According to r2SCAN+rVV10, AbA AbA-stacked MoSSe bilayer with the lower layer ordered Se-Mo-S and the upper layer S-Mo-Se, from the bottom (1 GPa pressure applied perpendicular to the layers, first letter is the lowest site, anion sites in capitals) (remark: not checked against measurements) has an energy (enthalpy) difference with respect to the AbA BcB configuration of 109.43 meV per unit cell and a perpendicular distance between facing atomic planes of neighbouring layers of 3.545 Å.